First-principles data

Formula  Space group  System  Method  Remark  Result  expt.
ordered Mg0.5Zn0.5O  R-3m  -1.5% biaxial strain in the (0001) plane  PBE+D3(BJ)  -  energy relative to the unstrained cell 5.490 meV/atom; mean in-plane stress, positive in tension -5.575 GPa  -
Sr2RuNbO6  I4/m  -  PBEsol+D3(BJ)-ATM  -  formation energy -2.57 eV/atom  -
ordered Hf0.25Zr0.75O2  P2  -  optB88-vdW  -  electron effective mass 1.57 m_e  -
Fe5Pt3Ni2  P4/mmm  at 2.5 GPa  DFT-PBE  -  density of states within about 0.2 eV of the Fermi level 0.670 states/eV per atom; spin polarisation near the Fermi level -43.26 %; largest spin moment on one atom 2.746 μB  -
CaH4ZnO4  -  2D sheet, +1% biaxial strain in its plane  DFT-PBE  -  energy relative to the unstrained cell 0.527 meV/atom; mean in-plane stress, positive in tension 0.667 N/m  -
YRh2  Fd-3m  -  DFT-PBEsol  -  lattice constant a 7.442 Å; density 9.498 g/cm³; mean distance to the nearest neighbour 2.783 Å  a = 7.488 Å (C15 Cu2Mg type)
HfZrCN  R3m  +3% biaxial strain in the (0001) plane  DFT-PBE  -  density of states within about 0.2 eV of the Fermi level 0.242 states/eV per atom; mean Fermi velocity 8.366 10⁵ m/s  -
ordered Si0.5Ge0.5  Cm  +4.5% shear strain between [010] and [001]  DFT-PBE  -  energy relative to the unstrained cell 6.937 meV/atom; shear stress 2.228 GPa  -
La4HfTi3O14  R-3m  -3.6% biaxial strain in the (0001) plane  DFT-PBE  doubtful  electron effective mass 1.25 m_e  -
zinc-blende AlSb  -  -  DFT-PBE  -  bulk modulus 50 GPa  bulk modulus = 56 GPa
TlCu2TaS4  Ama2  -1.2% biaxial strain in the (001) plane  CHGNet 0.3.0 (machine-learned potential)  -  energy relative to the unstrained cell 0.535 meV/atom; mean in-plane stress, positive in tension -0.289 GPa  -
LiInBr4  Cmmm  -  DFT (r2SCAN)  -  electron effective mass 0.33 m_e  -
Sc5Al2N7  C2/m  -1% biaxial strain in the (001) plane  DFT-PBEsol  -  energy relative to the unstrained cell 3.597 meV/atom; mean in-plane stress, positive in tension -5.137 GPa  -
ZrGeSi4N8  R3m  -  PET-MAD-S 1.6 (machine-learned potential)  -  formation energy -0.86 eV/atom  -
AlB5N6  P-62m  +3% biaxial strain in the (0001) plane  GFN1-xTB (tight binding)  -  volume 10.8 Å³/atom  -
Pb3Hf2SnO9  Pm  -  rSCAN  -  volume 14.0 Å³/atom  -